- MgAu7 in I4/mmm: DFT-r2SCAN σ_abs/V for a small spherical nanoparticle in water at λ = 400–700 nm 29 μm²/μm³, σ_abs/V for a small spherical nanoparticle in water at λ = 700–1350 nm 1.5 μm²/μm³
- BaAg2SnTeS3 in P1: DFT-HSE06 calculated direct band gap 1.48 eV, calculated SOC-corrected band gap 1.31 eV, calculated lowest direct bandgap including spin-orbit interaction 1.47 eV